- amorphous SiO2 surface with OH at an areal density of 4.1 nm⁻², C atom (in C5H15N2Si; bonded to 3 H and Si) of the adsorbed product of the step O-H* + SiMe2(NMe2)2 → O-SiMe(NMe2)2* + CH4, coverage = 0.69/nm2: r2SCAN ΔSCF on r2SCAN+rVV10 geometries (remark: not checked against measurements; one small patch, and a learned potential made the glass; the surface is metastable, as it has a lower form; the product may have lower forms) core-level C 1s binding-energy shift (relative to C bonded to 3 H and Si in gaseous SiMe2(NMe2)2) 0.45 eV, initial-state part of the C 1s shift (relative to C bonded to 3 H and Si in gaseous SiMe2(NMe2)2) 0.90 eV, final-state (screening) part of the C 1s shift (relative to C bonded to 3 H and Si in gaseous SiMe2(NMe2)2) -0.45 eV
- clean (111) surface of rhodium, C atom (in CH3; bonded to 3 H, and to 3 Rh of the surface) of reacted ZnMe2 (split into CH3Zn (on Rh) and CH3 (on Rh)), coverage = 1.01/nm2: PBEsol ΔSCF on r2SCAN+rVV10 geometries (remark: not checked against measurements; other products may be lower) core-level C 1s binding-energy shift (relative to C bonded to 3 H and Zn in gaseous ZnMe2, after adding the adsorbate-free surface's work function) -0.26 eV
- 4H-SiC (space group P63mc, #186), Zn on the Si site, 4H polytype, charge -2, on the Si site with 4 C at 1.89 to 1.90 Å, atom: C with 3 Si at 1.82 Å and 1 Zn at 2.03 Å, 2.0 Å from the defect: HSE06 ΔSCF on r2SCAN geometries (remark: such values missed their lab check) core-level C 1s binding-energy shift (relative to the same site in the perfect crystal) -1.81 eV, core-level C 1s binding-energy shift (relative to the mean over C's sites in the perfect crystal) -1.78 eV
- clean α-Al2O3(0001) surface, C atom (bonded to H and 2 C; C-C 1.40 to 1.41 Å; one of 2 alike) of intact adsorbed ZrCp(NMe2)3, coverage = 0.73/nm2: PBEsol ΔSCF on r2SCAN+rVV10 geometries (remark: not checked against measurements; partly dissociated, with a bond stretched by over 18%; at best metastable, as a reacted form is lower) core-level C 1s binding-energy shift (relative to C bonded to H, 2 C and Zr in gaseous ZrCp(NMe2)3) -0.44 eV
- clean (0001) surface of ruthenium, C atom (in C8H20N2Si; bonded to N and 3 C; C-N 1.48 Å, C-C 1.53 Å) of reacted SiH2(NHtBu)2 (split into C8H21N2Si (on Ru) and H (on Ru)), coverage = 0.63/nm2: RPBE ΔSCF on r2SCAN+rVV10 geometries (remark: not checked against measurements; other products may be lower; a charge-transfer final state, so the main line may lie higher) core-level C 1s binding-energy shift (relative to C bonded to N and 3 C in gaseous SiH2(NHtBu)2, after adding the adsorbate-free surface's work function) -0.42 eV
- hydroxylated monoclinic HfO2(-111), with 2.3 terminal OH and 2.3 bridging OH per nm², C atom (bonded to 2 H, C and Si) of intact adsorbed (3-aminopropyl)triethoxysilane, coverage 0.76 per nm²: PBEsol ΔSCF on r2SCAN+rVV10 geometries (remark: not checked against measurements; partly dissociated, with a bond stretched by over 18%; a bond of the surface opens) core-level C 1s binding-energy shift (relative to C bonded to 2 H, C and Si in gaseous APTES) -0.77 eV
- bare C54-TiSi2(001), C atom (bonded to H, 2 C and Ru, and to Ti of the surface; C-C 1.49 Å, C-Ru 2.23 Å, C-surface Ti 2.39 Å) of intact adsorbed RuCp2, coverage 0.64 per nm²: r2SCAN ΔSCF on r2SCAN+rVV10 geometries (remark: not checked against measurements; the thin slab distorts; the surface is metastable, as it has a lower form; partly dissociated, with a bond stretched by over 18%) core-level C 1s binding-energy shift (relative to C bonded to H, 2 C and Ru in gaseous RuCp2, after adding the adsorbate-free surface's work function) -1.92 eV, initial-state part of the C 1s shift (relative to C bonded to H, 2 C and Ru in gaseous RuCp2, after adding the adsorbate-free surface's work function) 0.33 eV, final-state (screening) part of the C 1s shift (relative to C bonded to H, 2 C and Ru in gaseous RuCp2, after adding the adsorbate-free surface's work function) -2.25 eV
- SiO2 on 4H-SiC(0001) and (000-1) (model 4), C atom (bonded to 1 C at 1.57 Å and 3 Si at 1.92 to 1.95 Å; 1.6 Å from the defect's centre; 1.3 Å into the 4H-SiC from the interface at the Si face (0001) of 4H-SiC) at a C dangling bond (backed by three C, a C on a Si site of the top layer) (charge 0; spin moment 1 μB; 1.1 Å into the 4H-SiC from the interface at the Si face (0001) of 4H-SiC) in a stack: r2SCAN ΔSCF on HSE06 geometries (remark: atoms' shifts narrowly missed their lab check; one small model of the interface; the mean of any spin-split line) core-level C 1s binding-energy shift (relative to the same atom without the defect) 0.14 eV
- H–Si(100)(2×1) with one Si–H bond per dimer atom, C atom (in C6H10; bonded to 3 H and C; one of 2 alike) of reacted 3-hexyne (inserted into a surface Si-Si bond), coverage = 0.85/nm2: PBEsol ΔSCF on r2SCAN+rVV10 geometries (remark: not checked against measurements; other products may be lower) core-level C 1s binding-energy shift (relative to C bonded to 3 H and C in gaseous hexyne) -1.08 eV
- clean (110) surface of tungsten, C atom (in CH3; bonded to 3 H, and to 3 W of the surface; one of 2 alike) of reacted AlMe3 (split into CH3Al (on W) and 2 × CH3 (on W)), coverage = 0.88/nm2: PBEsol ΔSCF on r2SCAN+rVV10 geometries (remark: not checked against measurements; other products may be lower) core-level C 1s binding-energy shift (relative to C bonded to 3 H and Al in gaseous AlMe3, after adding the adsorbate-free surface's work function) -0.15 eV
- non-crystalline Si3N4 functionalized with NH2 at 4.3 groups/nm² and NH at 4.3 groups/nm², C atom (in C5HF6O2, which has no bond to the surface; bonded to O and 2 C; one of 2 alike) of reacted hexafluoroacetylacetone (enol) (split into C5HF6O2 (with no bond to the surface) and H (on N)), coverage = 0.86/nm2: r2SCAN ΔSCF on r2SCAN+rVV10 geometries (remark: not checked against measurements; one small patch, and a learned potential made the glass; the surface is metastable, as it has a lower form; other products may be lower; less sure, as electrons probably drifted into a level that the hole pulls down) core-level C 1s binding-energy shift (relative to C bonded to O and 2 C in gaseous Hhfac, 1.23, 1.43 and 1.54 Å from its heavy neighbours) -3.28 eV, final-state (screening) part of the C 1s shift (relative to C bonded to O and 2 C in gaseous Hhfac, 1.23, 1.43 and 1.54 Å from its heavy neighbours) -1.15 eV
- clean (0001) surface of cobalt, C atom (in C4H10Ga; bonded to 2 H, C and Ga; one of 2 alike) of reacted GaEt3 (split into C4H10Ga (on Co) and C2H5 (on Co)), coverage = 1.19/nm2: r2SCAN ΔSCF on r2SCAN+rVV10 geometries (remark: not checked against measurements; other products may be lower) core-level C 1s binding-energy shift (relative to C bonded to 2 H, C and Ga in gaseous GaEt3, after adding the adsorbate-free surface's work function) -1.30 eV, initial-state part of the C 1s shift (relative to C bonded to 2 H, C and Ga in gaseous GaEt3, after adding the adsorbate-free surface's work function) 1.05 eV, final-state (screening) part of the C 1s shift (relative to C bonded to 2 H, C and Ga in gaseous GaEt3, after adding the adsorbate-free surface's work function) -2.35 eV
- clean (111) surface of aluminum, C atom (in C3H9Si; bonded to 3 H and Si; one of 3 alike) of the adsorbed product of the step SiMe3(NMe2) → SiMe3* + NMe2*, coverage = 0.91/nm2: r2SCAN ΔSCF on r2SCAN+rVV10 geometries (remark: not checked against measurements; the product may have lower forms) core-level C 1s binding-energy shift (relative to C bonded to 3 H and Si in gaseous SiMe3(NMe2), after adding the adsorbate-free surface's work function) -1.73 eV, initial-state part of the C 1s shift (relative to C bonded to 3 H and Si in gaseous SiMe3(NMe2), after adding the adsorbate-free surface's work function) 0.26 eV, final-state (screening) part of the C 1s shift (relative to C bonded to 3 H and Si in gaseous SiMe3(NMe2), after adding the adsorbate-free surface's work function) -1.99 eV
- bare TiN(100), C atom (in C5H9O2; bonded to 2 O and C) of reacted tBuCOOH (split into C5H9O2 (on Ti) and H (on Ti)), coverage 0.86 per nm²: PBEsol ΔSCF on r2SCAN+rVV10 geometries (remark: not checked against measurements; other products may be lower) core-level C 1s binding-energy shift (relative to C bonded to 2 O and C in gaseous tBuCOOH, after adding the adsorbate-free surface's work function) -4.24 eV
- Ir(111)-(2×2) with 0.25 ML of O in fcc sites, C atom (in C4H10Al; bonded to 3 H and C; one of 2 alike) of reacted AlEt3 (split into C4H10Al (on Ir and O) and C2H5 (on O)), coverage = 0.98/nm2: RPBE ΔSCF on r2SCAN+rVV10 geometries (remark: not checked against measurements; other products may be lower) core-level C 1s binding-energy shift (relative to C bonded to 3 H and C in gaseous AlEt3, after adding the adsorbate-free surface's work function) -0.77 eV
- hydroxylated m-ZrO2(-111) at a bridging OH coverage of 4.5 nm⁻², C atom (in C2F3O2; bonded to 2 O and C) of the adsorbed product of the step OH* + CF3COOH → O2CCF3* + H2O, coverage = 0.75/nm2: PBEsol ΔSCF on r2SCAN+rVV10 geometries (remark: not checked against measurements; the product may have lower forms; less sure, as electrons probably drifted into a level that the hole pulls down) core-level C 1s binding-energy shift (relative to C bonded to 2 O and C in gaseous CF3COOH) -2.69 eV
- (111)-oriented CoSi2 with a bare surface ending in the atomic planes Si, Co, Si, C atom (bonded to 2 H, O and C) of intact adsorbed EtOH, coverage = 0.91/nm2: r2SCAN ΔSCF on r2SCAN+rVV10 geometries (remark: not checked against measurements) core-level C 1s binding-energy shift (relative to C bonded to 2 H, O and C in gaseous EtOH, after adding the adsorbate-free surface's work function) -0.19 eV, initial-state part of the C 1s shift (relative to C bonded to 2 H, O and C in gaseous EtOH, after adding the adsorbate-free surface's work function) 2.29 eV, final-state (screening) part of the C 1s shift (relative to C bonded to 2 H, O and C in gaseous EtOH, after adding the adsorbate-free surface's work function) -2.48 eV
- GaAs, C on the As site neighboring an As vacancy defect, charge +2, atom: C with 4 Ga at 1.98 to 2.09 Å, part of the defect: r2SCAN ΔSCF (remark: such values missed their lab check; one k-point can split like atoms by about 0.3 eV) core-level C 1s binding-energy shift (relative to C on As's site at charge -1) 0.76 eV, initial-state part of the C 1s shift (relative to C on As's site at charge -1) 0.76 eV, final-state (screening) part of the C 1s shift (relative to C on As's site at charge -1) 0.00 eV
- bare Ge(100), with buckled dimers (p(2×2)), C atom (bonded to H and 2 O) of intact adsorbed HCOOH, coverage 0.78 per nm²: PBEsol ΔSCF on r2SCAN+rVV10 geometries (remark: not checked against measurements; less sure, as electrons probably drifted into a level that the hole pulls down) core-level C 1s binding-energy shift (relative to C bonded to H and 2 O in gaseous HCOOH) -2.46 eV
- clean (111) surface of copper, C atom (in C6H6N; bonded to N and 2 C) of the adsorbed product of the step aniline → NHPh* + H* (aniline dissociates at a bond to H), coverage = 1.14/nm2: RPBE ΔSCF on r2SCAN+rVV10 geometries (remark: not checked against measurements; the product may have lower forms) core-level C 1s binding-energy shift (relative to C bonded to N and 2 C in gaseous aniline, after adding the adsorbate-free surface's work function) -1.29 eV
- clean a-InGaZnO4 slab, C atom (bonded to 2 H, C and Al; C-C 1.54 Å, C-Al 1.95 Å) of intact adsorbed AlEt3, coverage = 0.86/nm2: r2SCAN ΔSCF on r2SCAN+rVV10 geometries (remark: not checked against measurements; one small patch, and a learned potential made the glass; at best metastable, as a reacted form is lower) core-level C 1s binding-energy shift (relative to C bonded to 2 H, C and Al in gaseous AlEt3) -0.48 eV, initial-state part of the C 1s shift (relative to C bonded to 2 H, C and Al in gaseous AlEt3) 0.47 eV, final-state (screening) part of the C 1s shift (relative to C bonded to 2 H, C and Al in gaseous AlEt3) -0.95 eV
- pristine AlN (10-10) facet, C atom (in C2H6N; bonded to 3 H and N; one of 2 alike) of reacted SiH(NMe2)3 (split into C4H13N2Si (on Al and N) and C2H6N (on Al)), coverage = 1.08/nm2: HSE06 ΔSCF on r2SCAN+rVV10 geometries (remark: not checked against measurements; other products may be lower) core-level C 1s binding-energy shift (relative to C bonded to 3 H and N in gaseous SiH(NMe2)3) -1.00 eV
- clean (110) surface of molybdenum, C atom (in CH3; bonded to 3 H, and to 3 Mo of the surface; one of 3 alike) of the adsorbed product of the step AlMe* → Al* + Me* (earlier: AlMe3 monomer dissociates at its bond to Me, then the fragment gives Me to the face), coverage = 0.89/nm2: RPBE ΔSCF on r2SCAN+rVV10 geometries (remark: not checked against measurements; the product may have lower forms) core-level C 1s binding-energy shift (relative to C bonded to 3 H and Al in gaseous AlMe3, after adding the adsorbate-free surface's work function) -0.70 eV
- non-crystalline HfO2 confined between the (001) faces of two Ti3AlC electrodes, C atom (bonded to 5 Ti at 2.06 to 2.10 Å and 1 Al at 2.07 Å; bonded to the added Al; 1.9 Å into the electrode from the electrode's outer plane) at Al on Ti's site (in the electrode's outer plane) in a stack: LAK ΔSCF on r2SCAN geometries (remark: atoms' shifts narrowly missed their lab check; one small model of the interface; the stack's own moments are left out) core-level C 1s binding-energy shift (relative to the same atom without the defect) 0.08 eV
- bare RuAl(110), C atom (bonded to 3 H and O) of intact adsorbed MeOH, coverage 1.00 per nm²: r2SCAN ΔSCF on r2SCAN+rVV10 geometries (remark: not checked against measurements) core-level C 1s binding-energy shift (relative to C bonded to 3 H and O in gaseous MeOH, after adding the adsorbate-free surface's work function) -1.16 eV, initial-state part of the C 1s shift (relative to C bonded to 3 H and O in gaseous MeOH, after adding the adsorbate-free surface's work function) 1.30 eV, final-state (screening) part of the C 1s shift (relative to C bonded to 3 H and O in gaseous MeOH, after adding the adsorbate-free surface's work function) -2.46 eV
- HfZrO4 (space group Pc), C on O's site next to interstitial H, polar orthorhombic phase, Hf and Zr in alternate (001) planes, charge +1, on the O site with 2 Zr at 2.04 to 2.16 Å and 1 Hf at 2.13 Å, atom: C with 1 H at 1.09 Å, 1 O at 1.55 Å, 1 Zr at 2.12 Å and 1 Hf at 2.21 Å, part of the defect: PBEsol ΔSCF on r2SCAN geometries (remark: such values missed their lab check) core-level C 1s binding-energy shift (relative to C on O's site at charge -2) 3.34 eV